Computed values

Crystal; Symmetry; Functional; ρ_calc [g/cm^3]; Formation energy ΔEcp relative to the most competing phases [meV atom⁻¹]; Cohesion energy [eV/atom]; Electronic density of states at the Fermi level N(EF) [per eV per atom]
tetragonal Pt8In2B; P4/mmm, No. 123; r2SCAN meta-GGA; 17.74; 52; 5.47; 0.68